## Fe3Ga2 (space group R-3m), (10-11) surface, 8.3 Å film
r2SCAN results
workfunction: 4.5 eV

## Ir2ZnAl, (110) film, about 13 Å thick
HISS results
workfunction: 5.0 eV

## Sr$_6$Rh$_2$Ag(10$\bar{1}$1) surface (space group P$\bar{3}$1m, #162), 9.5 Å film
PBEsol results
workfunction: 2.5 eV

## Ca$_2$MgIn$_6$, film, in (10$\bar{1}$0) orientation,, about 11 Å thick (on the ordered crystal's own axes), with Al for the outermost In
PBEsol results
workfunction: 3.5 eV